Simulation summary

| Compound | Space group | Case | Functional | Remark | Result |
|---|---|---|---|---|---|
| Ca5Si2N6 | C2/m | - | r²SCAN | - | theoretical energy band gap 2.9 eV |
| C | Fd-3m | B migration by the interstitial mechanism, diamond-cubic, charge +1 | r²SCAN | - | 3D migration barrier 0.80 eV |
| ZrSiO₄ | #141 | P(Si)-V(Si) pair | HSE | the host may rearrange around P_Si–v_Si(+3); P_Si–v_Si(+3) has rearranged away from the named sites; P_Si–v_Si can rearrange into a lower defect; a lower state of P_Si–v_Si(+3) may be missing; v_Si(0) can rearrange into a lower defect; the host may rearrange around v_Si(0); v_Si can rearrange into a lower defect | Eb (positive means attraction) for p-type limit, EF = Ev 1.77 eV |
| Sr₂BaO(111) surface | #227 | terminated by half a plane of Sr over Ba | r2SCAN+rVV10 | - | direction-averaged surface stress (tensile positive) 0.1 N/m |